Simulation summary

Ag3Cl2At (space group Imm2) by r²SCAN → formation energy per atom -0.51 eV atom⁻¹
Zr3Co6AlIn2 (space group Immm) by r²SCAN → formation energy per atom -0.34 eV atom⁻¹
TlGa2Al3As6 (space group P3m1) by r²SCAN → formation energy per atom -0.42 eV atom⁻¹
LiScIrSb (space group F-43m) by r²SCAN → formation energy per atom -0.91 eV atom⁻¹
Cs2HgGeS4 (space group C2) by GGA-PBEsol → formation energy per atom -0.78 eV atom⁻¹
Be$_{2}$HgZnTe$_{4}$ (space group Pmm2, #25) by PET-OMAD-S (machine-learned potential) → formation energy per atom -0.28 eV atom⁻¹
PdAu2Zn (space group P4mm) by HSE (remark: doubtful: it includes the strain energy of another functional's geometry) → formation energy per atom -0.32 eV atom⁻¹
Sc$_{2}$GaAlN$_{4}$ (space group P3m1, #156) by GGA-PBEsol → formation energy per atom -1.36 eV atom⁻¹
La$_{3}$GaO (space group P4/mmm, #123) by LAK → formation energy per atom -1.44 eV atom⁻¹
CoAg$_{3}$Zn$_{4}$ (space group P4/mmm, #123) by HSE (remark: doubtful: it includes the strain energy of another functional's geometry) → formation energy per atom 0.04 eV atom⁻¹
HfWS2Te2 (space group P-6m2) by r2SCAN+rVV10 → formation energy per atom -0.87 eV atom⁻¹
TaMoW$_{8}$ (space group P$\bar{1}$, #2) by HSE → formation energy per atom -0.05 eV atom⁻¹
ordered Mg$_{0.75}$Zn$_{0.25}$Te (space group Pmm2, #25) by GGA-PBEsol → formation energy per atom -0.71 eV atom⁻¹
ordered Cs$_{0.5}$K$_{0.5}$S (space group Imm2, #44) by r²SCAN → formation energy per atom -1.09 eV atom⁻¹
LaNiP (space group I4$_{1}$md, #109) by RPA@r2SCAN → formation energy per atom -1.19 eV atom⁻¹
Na$_{2}$GeBr$_{2}$Cl$_{2}$ (space group Cmmm, #65) by revTPSS → formation energy per atom -1.34 eV atom⁻¹